Calculations on the (11$\bar{2}$0) surface plane of TlMo$_6$S$_8$ in R$\bar{3}$, No. 148 (S-terminated, with MoS beneath) with DFT (r2SCAN) yield a half the trace of the surface stress tensor (tensile positive) of 0.8 N/m. With DFT (r2SCAN), we obtain for the (110) surface plane of BaZnF$_4$ in Cmc2$_1$, No. 36 (F-terminated, with Zn beneath) a half the trace of the surface stress tensor (tensile positive) of 0.9 N/m. Calculations on the (20$\bar{1}$) surface plane of Sn$_4$Se$_3$S$_2$ in C2/m, No. 12 (Se-terminated, with Sn beneath) with r²SCAN+rVV10 yield a half the trace of the surface stress tensor (tensile positive) of 0.7 N/m. With DFT (r2SCAN), we obtain for the (10$\bar{1}$) surface plane of BiCuMgS$_3$ in P2$_1$/m, No. 11 (Bi-terminated, with S beneath) a half the trace of the surface stress tensor (tensile positive) of -1.0 N/m. Calculations on the (010) surface plane of double perovskite NaLa$_2$IrO$_6$ (O-terminated, with O and La beneath) with DFT (r2SCAN) yield a half the trace of the surface stress tensor (tensile positive) of -0.1 N/m. With DFT (r2SCAN), we obtain for the (010) surface plane of CuIrF$_6$ in P$\bar{1}$, No. 2 (F-terminated, with 2 F beneath) a half the trace of the surface stress tensor (tensile positive) of 0.5 N/m. Calculations on the (100) surface plane of Ru$_5$Si$_3$ in Pbam, No. 55 (terminated by half a layer of Ru, with half a layer of Ru and Si beneath) with DFT (r2SCAN) yield a half the trace of the surface stress tensor (tensile positive) of 0.2 N/m. With DFT (r2SCAN), we obtain for the (10$\bar{1}$) surface plane of Ba$_2$YCu$_5$S$_6$ in C2/m, No. 12 (Cu-terminated, with 2 S beneath) a half the trace of the surface stress tensor (tensile positive) of 0.1 N/m. Calculations on the (0001) surface plane of Ni$_2$In$_3$ in P$\bar{3}$m1, No. 164 (In-terminated, with Ni beneath) with DFT (r2SCAN) yield a half the trace of the surface stress tensor (tensile positive) of 2.1 N/m. With DFT (r2SCAN), we obtain for the (001) surface plane of Ba$_2$SrIn$_2$O$_6$ in I4/mmm, No. 139 (O-terminated, with Ba beneath) a half the trace of the surface stress tensor (tensile positive) of 1.6 N/m. With DFT (r2SCAN), we obtain for the (0001) surface plane of BaSn$_5$ in P6/mmm, No. 191 (terminated by half a layer of Ba, with 2 Sn beneath) a half the trace of the surface stress tensor (tensile positive) of 0.2 N/m. With DFT (r2SCAN), we obtain for the (01$\bar{1}$2) surface plane of ordered In$_{0.5}$Ga$_{0.5}$O in R$\bar{3}$m, No. 166 (O-terminated, with InGa beneath) a half the trace of the surface stress tensor (tensile positive) of 1.8 N/m. With r²SCAN+rVV10, we obtain for the (111) surface of Ba2SrCaSe4 in P2/m (ending in Ba2SrCaSe4 over Ba2SrCaSe4) a half the trace of the surface stress tensor (tensile positive) of 0.8 N/m. Calculations on the (100) surface of Ca3Zn4Si4 in Immm (ending in Ca3Zn4Si4 over Ca3Zn4Si4) with DFT (r2SCAN) yield a half the trace of the surface stress tensor (tensile positive) of 0.9 N/m. With r²SCAN+rVV10, we obtain for the (100) surface of α-SnSe in Pnma (ending in Sn over Se) a half the trace of the surface stress tensor (tensile positive) of 0.0 N/m. With DFT (r2SCAN), we obtain for the (001) surface plane of marcasite LiO$_2$ (LiO$_2$-terminated, with LiO$_2$ beneath) a half the trace of the surface stress tensor (tensile positive) of 0.1 N/m. Calculations on the (001) surface plane of Sr$_2$Ca$_3$Ag$_2$ in C2/m, No. 12 (Ca-terminated, with Ag beneath) with DFT (r2SCAN) yield a half the trace of the surface stress tensor (tensile positive) of 0.3 N/m. With r²SCAN+rVV10, we obtain for the (111) surface plane of Y$_4$AsTe$_2$Se in P2/m, No. 10 (terminated by 2 Y, with AsTe$_2$Se beneath) a half the trace of the surface stress tensor (tensile positive) of 1.6 N/m. With DFT (r2SCAN), we obtain for the (210) surface plane of YSi in Pnma, No. 62 (Si-terminated, with Y beneath) a half the trace of the surface stress tensor (tensile positive) of 1.3 N/m. Calculations on the (001) surface plane of C$_8$H$_{40}$N$_4$O$_{16}$P$_4$ in P2$_1$/c, No. 14 (terminated by H (out of HO), with H, C (out of CH$_2$O), 2 H, H (out of HN), half a layer of C, N (out of HN), 2 H, H$_2$O (out of CH$_2$O), O, O (out of HO) and O beneath) with r²SCAN+rVV10 yield a half the trace of the surface stress tensor (tensile positive) of 0.0 N/m. With r²SCAN+rVV10, we obtain for the (001) surface plane of LiGaBr$_4$ in P2$_1$/c, No. 14 (Br-terminated, with Br and Li beneath) a half the trace of the surface stress tensor (tensile positive) of 0.1 N/m. With DFT (r2SCAN), we obtain for the (100) surface plane of Sc$_3$Ru$_2$Sn in P4/mmm, No. 123 (terminated by half a layer of Sc, with Ru$_2$Sn beneath) a half the trace of the surface stress tensor (tensile positive) of 2.1 N/m. Calculations on the (001) surface plane of BaP$_8$ in P$\bar{1}$, No. 2 (P-terminated, with P and BaP beneath) with DFT (r2SCAN) yield a half the trace of the surface stress tensor (tensile positive) of 0.8 N/m. Calculations on the (010) surface plane of Bi$_4$Ta$_2$O$_{11}$ in P$\bar{1}$, No. 2 (BiO-terminated, with O beneath) with DFT (r2SCAN) yield a half the trace of the surface stress tensor (tensile positive) of 0.5 N/m. Calculations on the (100) surface plane of Heusler Pd$_2$HfIn (terminated by half a layer of Pd, with HfIn beneath) with DFT (r2SCAN) yield a half the trace of the surface stress tensor (tensile positive) of 2.4 N/m. Calculations on the (001) surface of BaSrCuO3 in C2/m (ending in Ba over O) with DFT (r2SCAN) (remark: The ionisation energy lies outside the usual range, so it may be wrong) yield a half the trace of the surface stress tensor (tensile positive) of 1.2 N/m. Calculations on the (10-12) surface of Sc4SbS3 in P63/mmc (ending in Sb over half a plane of Sc, ScS, half a plane of Sc, Sc and S) with DFT (r2SCAN) yield a half the trace of the surface stress tensor (tensile positive) of 0.7 N/m. With DFT (r2SCAN), we obtain for the (10$\bar{1}$2) surface plane of Ca$_6$FeN$_5$ in P6$_3$/mcm, No. 193 (Ca-terminated, with N, Ca, N, Ca and N beneath) a half the trace of the surface stress tensor (tensile positive) of 0.7 N/m. With r²SCAN+rVV10, we obtain for the (11$\bar{2}$) surface plane of La$_6$P$_2$Te$_3$S in C2/m, No. 12 (terminated by 3 La, with P$_2$Te$_3$S beneath) a half the trace of the surface stress tensor (tensile positive) of 1.0 N/m. With DFT (r2SCAN), we obtain for the (001) surface plane of Ag$_3$Sn in I4/mmm, No. 139 (terminated by half a layer of AgSn, with 2 Ag beneath) a half the trace of the surface stress tensor (tensile positive) of 0.5 N/m. With DFT (r2SCAN), we obtain for the (001) surface plane of KAuO$_2$ in Pmmm, No. 47 (terminated by half a layer of K, with O beneath) a half the trace of the surface stress tensor (tensile positive) of -0.1 N/m. Calculations on the (100) surface plane of As$_2$Se$_2$S in C2/m, No. 12 (Se-terminated, with As beneath) with r²SCAN+rVV10 yield a half the trace of the surface stress tensor (tensile positive) of 0.1 N/m.